Computed values

| Compound | Symmetry | Case | Functional | Remark | Isotropic ¹⁷⁷Hf hyperfine coupling a [MHz] | Axial ¹⁷⁷Hf hyperfine coupling b (A∥ = a + 2b) [MHz] |
|---|---|---|---|---|---|---|
| HfO2 | Pca21, orthorhombic | Y dopant on a Hf site next to an Y dopant on a Hf site (Y_{Hf}–Y_{Hf}), charge -1, spin 1/2, about C1 symmetry, nucleus: Hf with 7 O at 2.03 to 2.28 Å, 4.51 Å from the atom with the most spin | PBEsol on HSE06 geometries | this charge is never the stable one; the electron may be partly the host's own; the isotropic part lacks core polarization | 0.79 | 2.18 |